- reaction Ru(EtCp)(dmpd)* → Ru(dmpd)* + (EtCp)* on Ru(10-15) precovered with 1.2 (EtCp) per nm², 1.69 nm² cell, dmpd: 2,4-dimethylpentadienyl: rev-vdW-DF2 (remark: this method missed its lab check on clean surfaces' barriers; the barrier may be far too high, as the path may not begin at the reactant's lowest pose; the saddle is mainly another motion than the bond's breaking; the clean surface's value is doubtful; it binds differently on the clean surface) ΔΔE_TS (covered − clean, each vs. gas phase) 1.51 eV